Computed values

| Crystal | Space group | Case | Theory | Remark | Result |
|---|---|---|---|---|---|
| β-Si3N4 | P63/m | C on N's site next to interstitial O, charge 0, spin 1/2, on the N site with 3 Si at a mean 1.74 Å, about Cs symmetry, nucleus: C with 1 O at 1.37 Å and 3 Si at 1.85 to 1.89 Å, part of the defect, 1.37 Å from the atom with the most spin | HSE06 hybrid DFT | - | smallest-magnitude principal component of the carbon-13 HFC tensor 5.72 MHz; ¹³C hyperfine principal value A_2 (intermediate in magnitude) -31.1 MHz; ¹³C hyperfine tensor eigenvalue with the largest absolute value -36.9 MHz; core spin-polarisation contribution to the ¹³C Fermi contact term -12.8 MHz |
| SiO₂ in non-crystalline form | - | one HCl molecule, at one cell's bottleneck, in a ring of 7 Si and 7 O atoms, centred 2.1 Å from the nearest atom of the undisturbed glass, closest contact H to O 2.06 Å | r2SCAN+rVV10 | not checked against measurements; a learned potential made the glass | percolation barrier for permeation through the glass, measured from the free gas 1.03 eV; E_a for diffusion (highest transition state on the easiest route through the glass vs. the most stable site) 1.45 eV; zero-point contribution to the permeation barrier 0.06 eV |
| an adatom of Ni on free-standing monolayer InSe | - | - | dielectric-dependent range-separated hybrid r2SCAN | - | equilibrium charge state at midgap 1 e; maximum stable charge state 1 e; minimum stable defect charge q_min -1 e |
| reaction Ru(acac)* → Ru(CH3C(O)CHC(CH2)O)* + H* on Ru(10-11) | - | acac: acetylacetonate | harmonic transition-state theory on rev-vdW-DF2 | this method missed its lab check on barriers; close to its periodic image, so may depend on the cell's size; the barrier may be too low, as DFT didn't follow the whole path | log10 of the rate constant of the forward reaction in s⁻¹ at 200 °C 10.2; log10 of the rate constant of the forward reaction in s⁻¹ at 300 °C 10.6; log10 of the rate constant of the forward reaction in s⁻¹ at 400 °C 10.9; log10 of the reverse rate constant in s⁻¹ at 300 °C, per site at unit coverages 5.4 |
| reaction GeBr₂(g) → GeBr(g) + Br(g) | - | - | r2SCAN-D4//ωB97X-D3(BJ) | not checked against measurements | BDE at 0 K 3.51 eV |
| the gas-phase reaction Sn(acac)2 + H2O → Sn(OH)(acac) + Hacac | - | acac: acetylacetonato | CCSD(T)//PBE0-D3(BJ) | not checked against measurements; the barrier from the reactants' complex may be much higher | enthalpy of activation at 298 K (one step, relative to separated reactants) 66.2 kJ mol⁻¹ |
| the gas-phase ion-pair formation e⁻ + CoCl2(PMe3) → CoCl2⁻ + PMe3⁺ + e⁻ | - | - | PBE0-D3(BJ)//ωB97X-D3(BJ) | not checked against measurements | thermodynamic threshold energy at 0 K 6.60 eV |
| lanthanum-doped tetragonal HfO₂ (P42/nmc), 6.25% of cation sites, with O vacancies on 1.56% (compensating) plus 3.12% (uncompensated) of O sites | - | stress-free, one quasi-random Hf30La2O61 cell | r2SCAN+rVV10 | not checked against measurements; the tetragonal cell is distorted, and is tetragonal only on average | average ion-clamped dielectric constant ε_∞ 5.07 |
| wurtzite AlN with Lu on 8.33% of the cation sites | - | (0001) film at -2% biaxial strain, one quasi-random Al44Lu4N48 cell | r2SCAN meta-GGA | not checked against measurements | c-axis longitudinal speed of sound under open-circuit conditions 9.75 km s⁻¹ |
| dissociative electron attachment to gas-phase Mo(O)HCl yielding MoHCl⁻ + O | - | - | r2SCAN-D4//ωB97X-D3(BJ) | not checked against measurements | thermodynamic threshold energy at 0 K 4.97 eV |
| gas-phase dissociation Sn(OAc)⁻ (rearranged) → Sn + OAc⁻ | - | - | ωB97M-V//ωB97X-D3(BJ) | not checked against measurements; an atom's spin-orbit lowering may be too small | dissociation energy (T = 0 K) 1.63 eV |
| gaseous dmp | - | name: 3-dimethylaminopropyl radical | ωB97M-V//ωB97X-D3(BJ) | not checked against measurements | first vertical ionization energy 7.97 eV; IE_ad (rearranged cation structure) 4.93 eV; vertical electron detachment energy of the anion 0.49 eV |
| reaction Ir(CH2CHCHCH2)(Cp)* → Ir(CH2CHCHCH2)* + (Cp)* on Ir(211) | - | - | rev-vdW-DF2 | the saddle has no imaginary mode on a rigid slab; the barrier may be far too high, as the path may not begin at the reactant's lowest pose; DFT didn't follow the whole path | stretched Ir-C bond length in the TS geometry (bond breaking) 2.11 Å; transition-state net Bader charge of the adsorbate -0.17 e; ZPE(TS) − ZPE(reactant state) -0.06 eV |
| bilayer van der Waals heterostructure of PtSe₂ on HfSe₂ with parallel AbC BcA stacking | - | sites lettered from the bottom, anions in capitals, strained to a common lattice | HSE06-D3(BJ) on r2SCAN+rVV10 geometries | not checked against measurements | electrostatic potential jump from the vacuum below to the vacuum above -37.7 mV |
| ring-closed CH(SiH)CHCHCHCH adsorbed on the silicon-terminated (111) face of NiSi₂ | - | - | rev-vdW-DF2 | - | net QTAIM charge on the adsorbate -0.85 e; adsorption-induced work function shift Δφ for a surface area of 1.15 nm² per adsorbate -0.47 eV; top harmonic vibrational frequency of the adsorbed species 3098 cm^-1 |
| fcc Cu(111) / 7 atomic planes of N-terminated rock-salt TiN(111) / hcp Ru(0001) junction | - | listed from the bottom up, matched at 13:9:12 surface cells, strained by up to 2.5%, each crystal's close-packed rows turned from the last one's by 14° then 30° | LAK + Landauer transport | the same calculation in r2SCAN missed its lab check on sharp joins of pure metals; an idealized interface | RA 3.23 fΩ m²; mean probability of electron backscattering into the lower Cu for incidence from that side 77.4 %; average reflection probability R for electrons incident from the upper Ru side 85.5 %; specific Landauer conductance (per unit area) 0.2518 ×10¹⁵ S/m² |